Simulation summary

amorphous InGaZnO4, O atom (bonded to 1 In, 2 Ga and 1 Zn; 3.07 Å from the defect) at interstitial H (charge -1; as H on metal; nearest metals Zn at 1.7 Å, In at 1.8 Å, Ga at 2.9 Å, Zn at 3.0 Å and In at 3.2 Å) by r2SCAN meta-GGA (remark: not checked against measurements; a learned potential made the glass; usually not the lowest form at this charge; includes a lasting rearrangement of the glass; without the cell's charged background, about 0.2 eV higher per unit of positive charge; with the core hole its sign may differ) -> O 1s binding energy shift without final-state effects, relative to the O average in the defect-free film 0.69 eV, initial-state O 1s core-level binding energy shift relative to the same atom in the defect-free structure 0.03 eV